Simulation summary

r2SCAN ΔSCF on r2SCAN+rVV10 geometries run on hydroxylated anatase TiO2(001), with 4.7 terminal OH per nm², Ti atom (in C4H13N2OTi; bonded to 2 N and O, and to 2 O of the surface) of the adsorbed product of the step O-Ti(NMe2)3* + H2O → O-Ti(NMe2)2(OH)* + HNMe2 (earlier: Ti(NMe2)4 binds at O-H and loses NMe2 as HNMe2), coverage 0.78 per nm² (remark: not checked against measurements; the real surface's full reconstruction is left out; the product may have lower forms; less sure for a transition metal in a compound) finished: core-level Ti 2p3/2 binding-energy shift (relative to Ti bonded to 4 N in gaseous Ti(NMe2)4) = 1.17 eV, initial-state part of the Ti 2p3/2 shift (relative to Ti bonded to 4 N in gaseous Ti(NMe2)4) = 1.90 eV, final-state (screening) part of the Ti 2p3/2 shift (relative to Ti bonded to 4 N in gaseous Ti(NMe2)4) = -0.73 eV
PBEsol ΔSCF on r2SCAN+rVV10 geometries run on clean TiN(100), surface Ti atom (bonded to 5 N, and to 2 N of the adsorbate; 0.2 Å above the adsorbate-free surface's top heavy atom) beside intact adsorbed N2O, coverage 0.86 per nm² (remark: its lab check passed, but had no case like this; at best metastable, as a reacted form is lower) finished: Ti 2p3/2 chemical shift referenced to the substrate's own Ti 2p3/2 line = 0.23 eV
r2SCAN ΔSCF on r2SCAN+rVV10 geometries run on pristine (001) facet of C54-type TiSi2, surface Ti atom (bonded to H and 8 Si; 0.1 Å below the adsorbate-free surface's top heavy atom) beside intact adsorbed acetone, coverage 0.64 per nm² (remark: its lab check passed, but had no case like this; the thin slab distorts; the surface is metastable, as it has a lower form) finished: Ti 2p3/2 chemical shift referenced to the substrate's own Ti 2p3/2 line = 0.34 eV, Ti 2p3/2 core-level shift excluding final-state screening, relative to the same line of the substrate = 0.68 eV, final-state relaxation term in BE(Ti 2p3/2) − BE(substrate Ti 2p3/2) = -0.34 eV
r2SCAN ΔSCF on r2SCAN+rVV10 geometries run on O-precovered Ru(0001) (0.25 ML, hcp sites, 2×2), Ti atom (in Cl3Ti; bonded to 3 Cl, and to 2 O and Ru of the surface) of the adsorbed product of the step TiCl4 → TiCl3* + Cl*, coverage 0.99 per nm² (remark: not checked against measurements; the product may have lower forms; less sure for a transition metal in a compound) finished: shift in Ti 2p3/2 core ionisation energy (binding energy plus adsorbate-free surface work function) relative to titanium attached to 4 Cl in TiCl4 gas = -4.17 eV, initial-state contribution to ΔCEBE(Ti 2p3/2) w.r.t. Ti bonded to 4 Cl in an isolated TiCl4 molecule, with the work function φ of the adsorbate-free slab added = -0.60 eV, final-state (FS) term of the Ti 2p3/2 CLS (ref. Ti bound to 4 Cl in TiCl4 gas, adsorbate-free surface WF added) = -3.57 eV
HSE06 ΔSCF on r2SCAN+rVV10 geometries run on α-cristobalite SiO2 (101) with silanol number αOH = 4.9 nm⁻² (single silanols), Ti atom (bonded to 4 O, and to O of the surface) of intact adsorbed Ti(OEt)4, coverage 0.61 per nm² (remark: not checked against measurements; less sure for a transition metal in a compound) finished: core-level Ti 2p3/2 binding-energy shift (relative to Ti bonded to 4 O in gaseous Ti(OEt)4) = 0.15 eV